According to r2SCAN+rVV10, GaSiAsSe in P3m1 has an in-plane (ab) electron effective mass of 0.42 m_e and an electron effective mass along c of 0.34 m_e.
At the r²SCAN level, Y6RhGa2 in P-62m shows a plasma frequency of 1.60 eV, a Fermi-surface rms average of vF of 2.53 ×10⁵ m/s, a ρλ of 55.8 ×10⁻¹⁶ Ω m², a lowest free-carrier plasma energy of 1.44 eV, a highest plasma frequency ωp in any direction of 1.89 eV and a ρλ product along the best axis of 38.3 ×10⁻¹⁶ Ω m².
According to r2SCAN+rVV10, CdS in I4/m has a number of electrons in occupied 4d states per Cd atom of 10, a centroid of the occupied Cd 4d PDOS (E_VBM = 0) of -7.61 eV, a number of electrons in occupied 3p states per S atom of 5.2 and a centroid of the occupied S 3p PDOS (E_VBM = 0) of -1.91 eV.
According to r2SCAN shifted to the HSE06 gap, Ag2PdF5 in C2/c has a refractive index at 589 nm normal to the bc plane of 1.97, a nb(589 nm) of 2.02 and a real part of the refractive index for E ∥ c at 589 nm of 2.60.